With HSE06, we obtain for Zn6S5Te in Cm (under uniaxial strain of -1% in the [010] direction) (remark: without LO-TO splitting) an ω_max(Γ) of 335 cm-1. Calculations on TiPtPd2 in Cmcm (same cell size and shape as TiPtNi2) with PBEsol yield a dimensionless electron–phonon coupling λ_el-ph of 0.124 and a mean free path of electrons at 300 K of 59.05 nm. Calculations on ordered SrSe0.5Te0.5 in P4/mmm with r2SCAN yield an E_f of -2.17 eV atom⁻¹. With r2SCAN, we obtain for CaNbNO2 in P4mm an average volume per atom of 13.7 Å³/atom.